compound; space group; case; theory; remark; result
La4AlSiNO8; P21/c; -; BLYP; doubtful; hole mass (harmonic mean over directions) 3.238 m_e
Ba2PbZr3O9; C2; +3.6% equibiaxial strain in (100); DFT (r2SCAN); -; "hole mass (harmonic mean over directions) 1.253 m_e; energy relative to the unstrained cell 29.66 meV/atom; mean in-plane stress, positive in tension 8.433 GPa"
tetragonal SiS2; I-42d; -; DFT (r2SCAN); -; hole mass (harmonic mean over directions) 1.141 m_e
gallium niobate (GaNbO4); Pnc2; -; MS2; doubtful; hole mass (harmonic mean over directions) 2.135 m_e
3R-silver aluminate; -; +1.5% axial strain along [11-20] at fixed cross-section; HLE16; doubtful; hole mass (harmonic mean over directions) 1.865 m_e
MgCd2Zn3Te6; P3m1; -; HLE16; -; hole mass (harmonic mean over directions) 0.460 m_e
CH4N2Te; Pnma; -; r²SCAN+D3(BJ)-ATM+SOC; doubtful; hole mass (harmonic mean over directions) 2.121 m_e
corundum-type Mg4Ta2O9; P-3c1; P = 6 GPa; DFT (PBEsol); doubtful; hole mass (harmonic mean over directions) 1.262 m_e
Hg4Mg2SeTe5; Cm; -; DFT (r2SCAN); -; hole mass (harmonic mean over directions) 0.105 m_e
C6H6O4; P21; -; r²SCAN+D3(BJ)-ATM; doubtful; hole mass (harmonic mean over directions) 4.231 m_e
MgZn4Se4Te; Imm2; -3.6% equibiaxial strain in (001), other strain components zero; DFT (PBEsol); doubtful; hole mass (harmonic mean over directions) 0.291 m_e
RuFeP4; P2/m; +2% equibiaxial strain in (001); rMS-RPBEl; doubtful; hole mass (harmonic mean over directions) 0.371 m_e
In2AlGaSe4; P1; +0.8% equibiaxial strain in (010); DFT (PBEsol); -; "hole mass (harmonic mean over directions) 0.306 m_e; energy relative to the unstrained cell 0.516 meV/atom; mean in-plane stress, positive in tension 0.439 GPa"
Ba3Sc2Bi4; C2/m; -; DFT (r2SCAN); doubtful; hole mass (harmonic mean over directions) 0.593 m_e
Cs2CdSbH; P21/m; -; DFT (PBEsol); doubtful; hole mass (harmonic mean over directions) 2.551 m_e
Cd4OS3; Pmn21; +3% axial strain along [100] at fixed cross-section; DFT (r2SCAN); -; "hole mass (harmonic mean over directions) 0.414 m_e; uniaxial stress, positive in tension 2.691 GPa"
C28H12F4N4O2S2; P-1; P = 2 GPa; rVV10; doubtful: the gap is so narrow that the bands may be inverted; hole mass (harmonic mean over directions) 0.943 m_e
carbon tetrachloride (CCl4); Fdd2; -; GLLB-SC; -; hole mass (harmonic mean over directions) 4.353 m_e
C18H16S2; P21/c; -; HSE06+D3(BJ); doubtful; hole mass (harmonic mean over directions) 2.672 m_e
Cs2NaCoC6N6; Fm-3m; +3.6% equibiaxial strain in (001); DFT (PBEsol); doubtful; hole mass (harmonic mean over directions) 4.801 m_e
CdSnZn2Te4; I-4; -; DFT (LDA); doubtful: the gap is so narrow that the bands may be inverted; hole mass (harmonic mean over directions) 0.438 m_e
RbF5; I41/amd; in the unit cell of KF5; optB88-vdW; -; hole mass (harmonic mean over directions) 0.407 m_e
coesite (SiO2); C2/c; -1.6% biaxial strain in the (010) plane; N12; -; hole mass (harmonic mean over directions) 3.806 m_e
CsTlPdSe2; Imm2; -; TASK; doubtful; hole mass (harmonic mean over directions) 1.486 m_e
MgAg2C2O6; P-3; -; DFT (LDA); doubtful; hole mass (harmonic mean over directions) 2.074 m_e
C6H6In2F2O4; P-1; at 1 GPa; DFT (LDA); doubtful; hole mass (harmonic mean over directions) 3.172 m_e
calcium orthovanadate (Ca3V2O8); C2/m; -; DFT (r2SCAN); -; hole mass (harmonic mean over directions) 2.351 m_e
lithium disulfide (LiS); P63/mmc; +3% equibiaxial strain in (0001); DFT (PBEsol); doubtful; hole mass (harmonic mean over directions) 0.791 m_e
Pb2AlNbO6; Fm-3m; +2.4% uniaxial strain along [110], other dimensions held; DFT (r2SCAN); -; "hole mass (harmonic mean over directions) 0.452 m_e; energy relative to the unstrained cell 6.421 meV/atom; uniaxial stress, positive in tension 7.372 GPa"
lithium tantalate (LiTaO3); R-3c; -; r²SCAN+SOC; doubtful; hole mass (harmonic mean over directions) 0.834 m_e
Cs4CuAuAs2; C2/m; -; DFT (r2SCAN); -; hole mass (harmonic mean over directions) 1.060 m_e
NaCrTe2; P-3m1; -; DFT (PBEsol); doubtful: the gap is so narrow that the bands may be inverted; hole mass (harmonic mean over directions) 0.302 m_e